Simulation summary

When NbP (No. 109) is calculated with PET-OMAD-S+D3(BJ) (machine-learned potential), the lowest ω$_{opt}$(Γ) (< 0 if imaginary) is 179.0 cm^-1.
We ran DFT-PBEsol on ScAlBN$_3$ (No. 156) and found that its lowest ω$_{opt}$(Γ) (< 0 if imaginary) is -37.12 cm^-1, its mean clamped-ion dielectric constant is 6.156, its directionally averaged long-wavelength refractive index is 2.481 and its refractive index difference n$_e$ − n$_o$ is -0.110.
When CaPbTi2O6 (P4mm) is calculated with DFT-PBE, the lowest ω$_{opt}$(Γ) (< 0 if imaginary) is 47.78 cm^-1, the mean clamped-ion dielectric constant is 5.505, the directionally averaged long-wavelength refractive index is 2.346 and the refractive index difference n$_e$ − n$_o$ is -0.163.
We ran rev-vdW-DF2 on BN (No. 187) (under an applied pressure of 0.5 GPa) and found that its lowest ω$_{opt}$(Γ) (< 0 if imaginary) is 52.43 cm^-1.
When BaSn$_3$ (No. 221) is calculated with DFT-r2SCAN, the lowest ω$_{opt}$(Γ) (< 0 if imaginary) is -83.10 cm^-1.
When a freestanding sheet of SnS$_2$ is calculated with DFT (LDA), the lowest ω$_{opt}$(Γ) (< 0 if imaginary) is 200.5 cm^-1.
When CaCuP (No. 194) (uniaxial strain ε = -1.5% along [0001]) is calculated with DFT-r2SCAN, the lowest ω$_{opt}$(Γ) (< 0 if imaginary) is 105.4 cm^-1.
We ran DFT-PBEsol on In$_3$AlGa$_2$As$_6$ (No. 157) and found that its lowest ω$_{opt}$(Γ) (< 0 if imaginary) is 45.86 cm^-1.
We ran DFT-PBEsol on AlNbO$_4$ (No. 30) and found that its lowest ω$_{opt}$(Γ) (< 0 if imaginary) is 144.4 cm^-1.
We ran Stillinger-Weber (force field) on a freestanding sheet of MoSe$_2$ (+1% uniaxial strain along the shortest lattice vector, other dimensions fixed) and found that its lowest ω$_{opt}$(Γ) (< 0 if imaginary) is 166.5 cm^-1.
We ran DFT-PBEsol on Ba$_2$ZrTiO$_6$ (No. 225) (uniaxial strain ε = +1.5% along [110]) and found that its lowest ω$_{opt}$(Γ) (< 0 if imaginary) is 85.59 cm^-1.
When TlGaPAs (No. 25) (uniaxial strain ∥ [001]: +2%, transverse dimensions constant) is calculated with DFT-PBEsol, the lowest ω$_{opt}$(Γ) (< 0 if imaginary) is 49.44 cm^-1.
When RuAl$_2$ (No. 139) is calculated with DFT-PBE, the lowest ω$_{opt}$(Γ) (< 0 if imaginary) is 244.8 cm^-1.
When W$_2$MoO$_9$ (No. 164) is calculated with DFT-PBEsol, the lowest ω$_{opt}$(Γ) (< 0 if imaginary) is -315.2 cm^-1.
When InGa$_4$As$_5$ (No. 44) is calculated with GFN1-xTB (tight binding), the lowest ω$_{opt}$(Γ) (< 0 if imaginary) is 35.47 cm^-1.
When GaAl$_3$B$_2$N$_6$ (No. 156) is calculated with PET-MAD-S 1.6 (machine-learned potential), the lowest ω$_{opt}$(Γ) (< 0 if imaginary) is 103.7 cm^-1.
When Ba$_2$AsNbO$_6$ (No. 123) is calculated with MACE-MPA-0 (machine-learned potential), the lowest ω$_{opt}$(Γ) (< 0 if imaginary) is -410.5 cm^-1.
When GaAl2As3 (I-4m2) (-1% biaxial strain in the (001) plane) is calculated with DFT-PBE, the lowest ω$_{opt}$(Γ) (< 0 if imaginary) is 78.95 cm^-1.
We ran DFT-PBEsol on cubic SrZrO$_3$ and found that its lowest ω$_{opt}$(Γ) (< 0 if imaginary) is -79.00 cm^-1.
When TaGe (No. 194) is calculated with PET-MAD-S 1.6 (machine-learned potential), the lowest ω$_{opt}$(Γ) (< 0 if imaginary) is 15.74 cm^-1.
We ran SevenNet-l3i5 (machine-learned potential) on Pb$_3$SnTi$_2$O$_9$ (No. 25) and found that its lowest ω$_{opt}$(Γ) (< 0 if imaginary) is 42.02 cm^-1.
When wurtzite GaP (uniaxial strain ε = +1.5% along [1$\bar{1}$00]) is calculated with DFT-PBEsol, the lowest ω$_{opt}$(Γ) (< 0 if imaginary) is 73.26 cm^-1.
When trigonal BaSi$_2$ ((0001)-plane biaxial strain: -4.5%, cell clamped out of plane) is calculated with PET-MAD-S 1.6 (machine-learned potential), the lowest ω$_{opt}$(Γ) (< 0 if imaginary) is 161.1 cm^-1.
We ran MACE-MPA-0 (machine-learned potential) on Cu$_2$ZnSiO$_4$ (No. 164) and found that its lowest ω$_{opt}$(Γ) (< 0 if imaginary) is 61.10 cm^-1.